First-principles data

Formula, Space group, Case, Functional, Remark, Formation energy [eV/atom]
Rh4CuAl3, "Pmmm, no. 47", -, optB88-vdW, doubtful: it includes the strain energy of another functional's geometry, -0.83
ordered Pd2AgZn0.5Hg0.5, "Pmma, no. 51", "SL with (m, n) = (2, 2)", r²SCAN, -, -0.26
Cr2B3, "Cmcm, no. 63", -, SevenNet-l3i5 (machine-learned potential), -, -0.48
HfNi2Si2, I4/mmm, -, WC, doubtful: it includes the strain energy of another functional's geometry, -0.81
PtTeS, P3m1, -, rev-vdW-DF2, -, -0.39
Al2TeSSe, Cc, -, HSE, -, -0.90
LaPdGa2Ge, "Imm2, no. 44", -, SCAN, doubtful: it includes the strain energy of another functional's geometry, -0.81
RuN2, "Pnnm, no. 58", -, LAK, doubtful: it includes the strain energy of another functional's geometry, 0.23
LaAuCuGaSn, "P4/nmm, no. 129", "SL with (m, n) = (1, 1)", GGA-PBEsol, -, -0.59
SrInBi2, "P4/mmm, no. 123", -, DFT-LDA, doubtful: it includes the strain energy of another functional's geometry, -0.48
SrAuPb2, "Cmcm, no. 63", -, PET-OMAD-S (machine-learned potential), -, -0.39
NbCrB3, "C2/m, no. 12", "SL with (m, n) = (2, 2)", SevenNet-l3i5 (machine-learned potential), -, -0.54
Ba2Ca2Mg3Cd, Cmm2, 2 + 2 superlattice, optB88-vdW, doubtful: it includes the strain energy of another functional's geometry, -0.15
AgPtB, P-6m2, 2 + 2 superlattice, vdW-DF3-opt1, -, 0.25
Cd3MgS4, R3m, -, r2SCAN+D4, doubtful: it includes the strain energy of another functional's geometry, -1.04
NbPd, "P4/nmm, no. 129", -, HSE, -, -0.39
TiCd, "P4/nmm, no. 129", -, r²SCAN, -, -0.07
Ti4MoCo3, P4/mmm, -, GGA-PBEsol, -, -0.34
ordered Hf0.5Zr0.5NiGe2, "P4mm, no. 99", -, MS1, doubtful: it includes the strain energy of another functional's geometry, -0.60
CaCe3Se4, Cmmm, -, GGA-PBEsol, -, -1.82
In2Ga2P2AsSb, C2, 3 + 3 superlattice, r²SCAN, -, -0.33
MnCdSe2, P-6m2, 4 + 4 superlattice, MACE-MPA-0 (machine-learned potential), not the ground state, -0.43
Ta2NbMo3, "C2/m, no. 12", -, r²SCAN, -, -0.11
TiGeO4, I41/amd, -, HSE, -, -2.33